compound, symmetry, lab value, method, remark, net magnetization [μB per atom]
SnPdY, Pnma, -, r2SCAN+rVV10, -, 0.00
Pt₉Tb₂Ge₃, C2/c, -, r2SCAN, 4f moments left out, 0.00
GdCl3, P63/m, saturation moment per atom 1.75 μB, r2SCAN, the magnetic order is undecided, 1.75
Cu₄YP₂, P4₂/mnm, -, r2SCAN, -, 0.00
NaAuGa3, I4mm, -, r2SCAN+rVV10, -, 0.00
Fe8Al, I4/mmm, -, r2SCAN, -, 2.29
AlVO3, R-3, -, HSE06, -, 0.00
InZnAsSe, R3m, -, HSE06, -, 0.00
orthorhombic SrSnO3, Pnma, -, HSE06, -, 0.00
aluminum arsenate (AlAsO₄), Pbcn, -, r2SCAN, -, 0.00
RbHf2N3, I4/mmm, -, r2SCAN, -, 0.00
Ag2HgSiO4, Fmm2, -, r2SCAN, -, 0.00
La3Mg3Ru2, C2/m, -, r2SCAN, -, 0.00
IrMo₂B₂, Pnnm, -, r2SCAN, -, 0.00
WSn₁₆Ca₇O₃₂, P1, -, r2SCAN, -, 0.00
Sr3FeTiO7, I4mm, -, r2SCAN+U, the magnetic order is undecided, 0.33
InBi₃Te₄, R3̄m, -, vdW-DF3-opt2, -, 0.00
ZrNbSi, Pnma, -, r2SCAN, -, 0.00
Hf6PtSn2, P-62m, -, r2SCAN, -, 0.00
Zn₇Mg₆, R3̄m, -, r2SCAN, -, 0.00
La3TaReO10, Cm, -, r2SCAN, -, 0.00
Lu2ZrO5, P-1, -, r2SCAN, -, 0.00
Sr₃Ge₂O₇, P2₁/c, -, r2SCAN+rVV10, -, 0.00
W₂ThSi₂C, P4/mmm, -, r2SCAN, -, 0.00
Ir₄Ca₃Ge₄, I4̄3m, -, PBEsol, -, 0.00
ZrRhAs, F-43m, -, r2SCAN, -, 0.00
Zr₅Se₈, Cm, -, r2SCAN, -, 0.00
Ir₈FeNi₇La₁₆O₄₈, P1̄, -, r2SCAN+U, the magnetic order is undecided, 0.03
Nb₂YO₅N, Pnma, -, HSE06, -, 0.00
Rh₃Mo, Pm3̄m, -, r2SCAN, -, 0.00
BiAg₃Te₃, R3̄, -, r2SCAN, -, 0.00
PdRb₆Ge₂, R3̄m, -, r2SCAN, -, 0.00